First-principles data

formula & space group & functional & computed optical absorption onset relative to E$_{g}$ [eV] & lowest photon energy with direct absorption coefficient α$_{dir}$ ≥ 10 μm⁻¹ [eV] & direct optical absorption coefficient α at λ = 589 nm [per μm] & theoretical maximum power conversion efficiency of a 0.5 μm thick solar cell from direct absorption [%] \\
\hline
ZrSe$_{2}$S & P2$_{1}$/m & r²SCAN+rVV10 shifted to the HSE06 gap & 0.51 & 2.20 & 8.0 & 18.7 \\
SrCaCu2O4 & Amm2 & r²SCAN shifted to the HSE06 gap & 0.10 & 3.49 & 0.00 & 1.7 \\